First-principles data

compound  theory  dopant supersaturation [eV]
Cd-doped InSe (10^17.9 cm⁻³) grown at 650 °C with an anion share of 1  HSE06 defect energies in mass action  0.283
zinc-doped CuInSe2 containing 30 mol% CuGaSe2, with a dopant concentration of 10^17 cm⁻³, grown at 600 °C with anion and copper shares of 1 and 1 respectively  HSE (33% exact exchange) defect energies with mass action  -0.710
MgTe–ZnTe mixed crystal with 48% ZnTe and Li impurities at a density of 10^17.3 cm⁻³ (growth conditions: 600 °C, anion share 1)  HSE (33% exact exchange) defect and phase energies in mass action  -0.356
Cu-doped ZnTe (10^18.02 cm⁻³) grown at 550 °C with an anion share of 1  HSE (33% exact exchange) defect and phase energies in mass action  -0.521
GaP, doped with 10^16.97 cm⁻³ Zn, grown at 800 °C with anion share 0.75 and 10^−1 bar of hydrogen, annealed at 475 °C  HSE (33% exact exchange) defect and phase energies in mass action  -0.769
beryllium-doped GaAs with a dopant concentration of 10^19.08 cm⁻³, annealed at 550 °C after growth at 880 °C, an anion share of 0.53 and a hydrogen partial pressure of 10^−1 bar  HSE (33% exact exchange) defect and phase energies in mass action  -0.518
500 °C-annealed ZnTe with a MgTe content of 30% and lithium doping of 10^18.5 cm⁻³ (growth conditions: 1000 °C, anion share 1, 10^−1 bar hydrogen)  VASP (PBEsol with hybrid band edges)  -0.547
GaAs doped to 10^16.4 cm⁻³ with carbon and heat-treated at 400 °C following growth at 600 °C in 10^−1 bar of hydrogen with the anion chemical potential a fraction 0.38 of the way from the anion-poor to the anion-rich limit  HSE (33% exact exchange) defect and phase energies with PBEsol corrections in mass action  1.36
MgTe–ZnTe mixed crystal with 45% ZnTe and Li impurities at a density of 10^15.4 cm⁻³ (growth conditions: 600 °C, anion share 1)  HSE (33% exact exchange) defect and phase energies in mass action  -0.936